We ran r2SCAN meta-GGA on orthorhombic RuNbTa14 (Cmmm, no. 65) and found that its interband ε2 (3 eV) is 16 and its interband ε2 (5 eV) is 14.
We ran r2SCAN meta-GGA on rhombohedral MgGe2 (R-3m, no. 166) and found that its interband ε2 (3 eV) is 32 and its interband ε2 (5 eV) is 7.5.
We ran r2SCAN meta-GGA on orthorhombic SnIn5Sr6 (Cmmm, no. 65) and found that its interband ε2 (3 eV) is 5.9 and its interband ε2 (5 eV) is 4.5.
We ran r2SCAN meta-GGA on Y4AlSe2S (P2/m) and found that its interband ε2 (3 eV) is 6.2 and its interband ε2 (5 eV) is 5.7.